Computed values

Within r2SCAN+rVV10, In-for-Al substitution at the (112̄0) 180° domain wall of wurtzite-structure AlN (armchair IDB, q = 0, 107 Å² of boundary per defect) (remark: not checked against measurements) is found to have an energy of attraction between the defect and the domain wall (negative if they repel) of 0.016 eV and an absolute domain-to-domain energy difference of the defect of 0.000 eV. Within r2SCAN on r2SCAN+rVV10 geometries, Al on the Hf sublattice paired with a missing O atom at the 180° ferroelectric domain wall on (100) in polar orthorhombic (Pca2₁) HfO₂ (with the tetragonal pattern reversed and the polar layers in register, charge +1, defect at (0, 0, 0) and (0.25, -0.25, 0.25) of the non-polar parent's cell, 3-fold O site, one defect per 51 Å² of wall) (remark: not checked against measurements; the defect changes its form as the wall passes; a layer can be half reversed, so the wall's places are only nominal; the wall slides freely from some places; the wall is held partway through a step, so it depends on the defects' spacing; uncorrected for its images' field, which can attract the wall) is found to have an energy of attraction between the defect and the domain wall (negative if they repel) of 1.092 eV. Within r2SCAN+rVV10, Si in place of Hf paired with a vacancy of O at the 180° domain wall on (010) in polar orthorhombic (Pca21) Hf0.5Zr0.5O2 (with the tetragonal pattern reversed and the polar layers in register, which is locally Pbca, cations ordered in planes that alternate along c, charge 0, defect at (0, 0, 0) and (0.25, -0.25, 0.25) of the non-polar parent's cell, 3-fold O site, one defect per 53 Å² of wall) (remark: not checked against measurements; the defect partly reverses its neighbours) is found to have an energy of attraction between the defect and the domain wall (negative if they repel) of -0.027 eV and an absolute domain-to-domain energy difference of the defect of 0.001 eV. Zr impurity replacing Hf at the 180° DW on (010) in the polar o-phase (Pca2_1) of HfO₂ (with the tetragonal pattern reversed and the polar layers in register, which is locally Pbca, at -2% biaxial strain across the polar axis, charge 0, defect at (0, 0, 0) of the non-polar parent's cell, one defect per 52 Å² of wall) was studied in PBEsol on r2SCAN+rVV10 geometries (remark: not checked against measurements), where its energy of attraction between the defect and the domain wall (negative if they repel) equals 0.001 eV and its absolute domain-to-domain energy difference of the defect equals 0.000 eV. Within HSE06 on r2SCAN+rVV10 geometries, Sc impurity replacing Hf at the 180° DW on (100) in the polar o-phase (Pca2_1) of Hf₀.₅Zr₀.₅O₂ (with the tetragonal pattern reversed and the polar layers in register, cations ordered in planes that alternate along c, charge -1, defect at (0, 0, 0) of the non-polar parent's cell, one defect per 51 Å² of wall) (remark: not checked against measurements; uncorrected for its images' field, which can attract the wall) is found to have an energy of attraction between the defect and the domain wall (negative if they repel) of 0.073 eV and an absolute domain-to-domain energy difference of the defect of 0.007 eV. B-for-Al substitution at the (213̄0) 180° domain wall of wurtzite-structure AlN (an IDB* broken by a kink at every 2.5 cells, which steps forward by shifting these kinks along, carrying one defect of charge 0 on every 123 Å² of wall) was studied in r2SCAN on r2SCAN+rVV10 geometries (remark: not checked against measurements), where its energy of attraction between the defect and the domain wall (negative if they repel) equals 0.223 eV and its absolute domain-to-domain energy difference of the defect equals 0.000 eV. Y substituting for Hf at a (011)-oriented head-to-tail 90° domain wall in ferroelectric orthorhombic Hf₀.₅Zr₀.₅O₂ (Pca21) (a twin that exchanges b and c, by the operation (a,c,b), cations ordered in planes that alternate along a, charge -1, defect at (0, 0, 0) of the non-polar parent's cell, one defect per 75 Å² of wall) was studied in HSE06 on r2SCAN+rVV10 geometries (remark: not checked against measurements; the periodic cell distorts the wall's potential step; a deeper place may be missing; uncorrected for its images' field, which can attract the wall), where its energy of attraction between the defect and the domain wall (negative if they repel) equals 0.058 eV. a vacancy of O at the head-to-tail 90° domain wall on (011) in polar orthorhombic (Pca21) HfO2 (a twin that exchanges b and c, by the operation (a,c,b), charge 0, defect at (0.25, 0.75, 0.75) of the non-polar parent's cell, 3-fold O site, one defect per 74 Å² of wall) was studied in r2SCAN+rVV10 (remark: not checked against measurements; the wall slides freely from some places), where its energy of attraction between the defect and the domain wall (negative if they repel) equals 0.271 eV. a missing O atom at the (010) 180° domain wall of ferroelectric orthorhombic Hf₀.₅Zr₀.₅O₂ (space group Pca2₁) (tetragonal pattern preserved, polar layers aligned, layered cation ordering along c, charge state +2, defect at (0.25, 0.25, 0.25) in the nonpolar parent cell, 4-fold coordinated O site, one defect per 53 Å² of wall area) was studied in r2SCAN on r2SCAN+rVV10 geometries (remark: not checked against measurements; the wall slides freely from some places; uncorrected for its images' field, which can attract the wall), where its energy of attraction between the defect and the domain wall (negative if they repel) equals 0.694 eV. Y on the Zr sublattice paired with a missing O atom at the 180° ferroelectric domain wall on (010) in polar orthorhombic (Pca2₁) ZrO₂ (X2^- mode keeps its sign across the DW, polar layers unshifted, q = +1, pair at (0, 0, 0) and (-0.25, -0.25, -0.25) in the nonpolar reference cell, O_3c site, 1 pair/54 Å² of DW) was studied in HSE06 on r2SCAN+rVV10 geometries (remark: not checked against measurements; the defect's form is only metastable; the wall slides freely from some places; uncorrected for its images' field, which can attract the wall), where its energy of attraction between the defect and the domain wall (negative if they repel) equals 1.087 eV. Ti-for-Al substitution at the (112̄0) 180° domain wall of wurtzite-structure AlN (armchair IDB, q = +1, 107 Å² of boundary per defect) was studied in PBEsol on r2SCAN+rVV10 geometries (remark: not checked against measurements; uncorrected for its images' field, which can attract the wall), where its energy of attraction between the defect and the domain wall (negative if they repel) equals 0.094 eV and its absolute domain-to-domain energy difference of the defect equals 0.000 eV. Within r2SCAN+rVV10, Gd impurity replacing Hf at the 180° DW on (010) in the polar o-phase (Pca2_1) of Hf₀.₅Zr₀.₅O₂ (tetragonal displacement pattern kept, in-register polar layers, alternating cation planes normal to c, defect charge state -1, fractional position (0, 0, 0) in the nonpolar parent structure, one defect for every 53 Å² of wall) (remark: not checked against measurements; the wall is held partway through a step, so it depends on the defects' spacing; uncorrected for its images' field, which can attract the wall) is found to have an energy of attraction between the defect and the domain wall (negative if they repel) of 0.146 eV. Within r2SCAN+rVV10, a vacancy of Pb at the 180° domain wall on (110) in tetragonal PbTiO3 (with a and b clamped to SrTiO3, charge -2, defect at (0, 0, 0) of the non-polar parent's cell, one defect per 91 Å² of wall) (remark: not checked against measurements; uncorrected for its images' field, which can attract the wall) is found to have an energy of attraction between the defect and the domain wall (negative if they repel) of 0.108 eV and an absolute domain-to-domain energy difference of the defect of 0.000 eV. Within r2SCAN on r2SCAN+rVV10 geometries, Y in place of Hf paired with a vacancy of O at the 180° domain wall on (010) in polar orthorhombic (Pca21) HfO2 (with the tetragonal pattern reversed and the polar layers in register, which is locally Pbca, charge +1, defect at (0, 0, 0) and (0.25, -0.25, 0.25) of the non-polar parent's cell, 3-fold O site, one defect per 53 Å² of wall) (remark: not checked against measurements; uncorrected for its images' field, which can attract the wall) is found to have an energy of attraction between the defect and the domain wall (negative if they repel) of 0.029 eV and an absolute domain-to-domain energy difference of the defect of 0.000 eV. a proton bound to O at the 180° domain wall on (11-20) in wurtzite ZnO (the armchair inversion boundary, charge +1, one defect per 116 Å² of wall) was studied in PBEsol on r2SCAN+rVV10 geometries (remark: not checked against measurements; the defect partly reverses its neighbours; uncorrected for its images' field, which can attract the wall), where its energy of attraction between the defect and the domain wall (negative if they repel) equals 0.317 eV and its absolute domain-to-domain energy difference of the defect equals 0.000 eV. Within r2SCAN on r2SCAN+rVV10 geometries, H impurity replacing O at the 180° DW on (010) in the polar o-phase (Pca2_1) of HfO₂ (locally Pbca, tetragonal mode reversed, no shift of the polar layers, q = +1, 3-coordinate O site, defect at (0.25, 0.75, 0.25) in the nonpolar parent cell, 53 Å² of wall per defect) (remark: not checked against measurements; uncorrected for its images' field, which can attract the wall) is found to have an energy of attraction between the defect and the domain wall (negative if they repel) of 0.001 eV and an absolute domain-to-domain energy difference of the defect of 0.001 eV. Within LDA on r2SCAN+rVV10 geometries, tetragonal PbTiO₃ with Hf replacing Ti at the 180° domain wall on (100) (under SrTiO₃ epitaxial constraint on a and b, charge state 0, defect at (0.5, 0.5, 0.5) in paraelectric-cell coordinates, wall area per defect 65 Å²) (remark: not checked against measurements) is found to have an energy of attraction between the defect and the domain wall (negative if they repel) of 0.083 eV and an absolute domain-to-domain energy difference of the defect of 0.002 eV. Within r2SCAN on r2SCAN+rVV10 geometries, Al on the Zr sublattice paired with a missing O atom at the 180° ferroelectric domain wall on (010) in polar orthorhombic (Pca2₁) ZrO₂ (X2^- mode keeps its sign across the DW, polar layers unshifted, q = +1, pair at (0, 0, 0) and (-0.25, -0.25, 0.25) in the nonpolar reference cell, O_3c site, 1 pair/54 Å² of DW) (remark: not checked against measurements; the wall slides freely from some places; uncorrected for its images' field, which can attract the wall) is found to have an energy of attraction between the defect and the domain wall (negative if they repel) of 0.996 eV. Within PBEsol on r2SCAN+rVV10 geometries, tetragonal BaTiO₃ with Hf replacing Ti at the 180° domain wall on (100) (under SrTiO₃ epitaxial constraint on a and b, charge state 0, defect at (0.5, 0.5, 0.5) in paraelectric-cell coordinates, wall area per defect 65 Å²) (remark: not checked against measurements) is found to have an energy of attraction between the defect and the domain wall (negative if they repel) of 0.025 eV and an absolute domain-to-domain energy difference of the defect of 0.000 eV. Within LDA on r2SCAN+rVV10 geometries, N impurity replacing O at the 180° DW on (010) in the polar o-phase (Pca2_1) of HfO₂ (with the tetragonal pattern kept and the polar layers in register, at -1% biaxial strain across the polar axis, charge -1, defect at (0.25, 0.75, 0.25) of the non-polar parent's cell, 3-fold O site, one defect per 53 Å² of wall) (remark: not checked against measurements; the wall slides freely from some places; the wall is held partway through a step, so it depends on the defects' spacing; uncorrected for its images' field, which can attract the wall) is found to have an energy of attraction between the defect and the domain wall (negative if they repel) of 0.399 eV. a vacant N site at the (213̄0)-oriented 180° domain wall in w-AlN (an IDB* broken by a kink at every 2.5 cells, which steps forward by shifting these kinks along, carrying one defect of charge +1 on every 82 Å² of wall) was studied in HSE06 on r2SCAN+rVV10 geometries (remark: not checked against measurements; uncorrected for its images' field, which can attract the wall), where its energy of attraction between the defect and the domain wall (negative if they repel) equals 0.216 eV and its absolute domain-to-domain energy difference of the defect equals 0.000 eV. a vacancy of Ga at the 180° domain wall on (21-30) in wurtzite GaN (an IDB* with a kink every 2½ cells, whose step moves those kinks, charge -3, one defect per 87 Å² of wall) was studied in PBEsol on r2SCAN+rVV10 geometries (remark: not checked against measurements; uncorrected for its images' field, which can attract the wall), where its energy of attraction between the defect and the domain wall (negative if they repel) equals 0.584 eV and its absolute domain-to-domain energy difference of the defect equals 0.000 eV. Within r2SCAN on r2SCAN+rVV10 geometries, O in place of N at the 180° domain wall on (10-10) in wurtzite AlN (the zigzag inversion boundary IDB*, at +2% biaxial strain across the polar axis, charge +1, one defect per 93 Å² of wall) (remark: not checked against measurements; uncorrected for its images' field, which can attract the wall) is found to have an energy of attraction between the defect and the domain wall (negative if they repel) of 0.116 eV and an absolute domain-to-domain energy difference of the defect of 0.000 eV. Within LDA on r2SCAN+rVV10 geometries, Ta-for-Ga substitution at the (213̄0) 180° domain wall of wurtzite-structure GaN (an IDB* broken by a kink at every 2.5 cells, which steps forward by shifting these kinks along, carrying one defect of charge +2 on every 87 Å² of wall) (remark: not checked against measurements; uncorrected for its images' field, which can attract the wall) is found to have an energy of attraction between the defect and the domain wall (negative if they repel) of 0.203 eV and an absolute domain-to-domain energy difference of the defect of 0.000 eV.